{"compound": "Hf6CN5", "space_group": "C2/m, No. 12", "system": "isolated Sr solute atom", "method": "DFT (r2SCAN)", "dilute heat of solution of Sr [eV]": 0.67, "solution energy of Sr at the solubility limit [eV]": 1.58, "ΔV_rel(Sr) [Å³]": 8.7}